DFT results

amorphous InGaZnO<sub>4</sub> with a low mass density of 5.53 g cm⁻³, O atom (bonded to 1 In, 1 Ga and 2 Zn; 2.80 Å from the defect) at an O vacancy (charge 0; the missing O was bonded to 2 In and 1 Zn; nearest metals In at 1.6 Å, In at 1.9 Å, Zn at 3.4 Å, Zn at 3.4 Å and Zn at 3.5 Å) / LAK on r2SCAN geometries (remark: such values missed their lab check; a learned potential made the glass; the sign means little, as η is near 1) / quadrupole coupling C_Q of ¹⁷O: -1.90 MHz